Ni2In-type MnFeGe (P63/mmc): theory against experiment

Lattice constant c: calculated: r2SCAN 5.275 Å | experiment: 5.224 Å (Ni2In type)
Lattice constant a: calculated: r2SCAN 4.182 Å | experiment: 4.104 Å (Ni2In type)